aqueous cleavage of the Si-N bond of Si(NH2)3-NHSiH3 (a cluster model of silicon nitride) by HO2⁻ (keeping its O-O bond), associative pathway, 3 additional explicit waters, etchant concentration 1 mol/L / LC-ωPBE-D3(BJ)/SMD//B3LYP-D4 (remark: this method missed its lab check; ωB97M-V's Si-N barriers are far below those from measured etch rates) / activation free energy at 25 °C (largest rise from the reactants or any earlier minimum): 60.6 kJ/mol / common logarithm of the transition-state theory (TST) rate per bond per second in 1 molar etchant at 25 °C: 2.2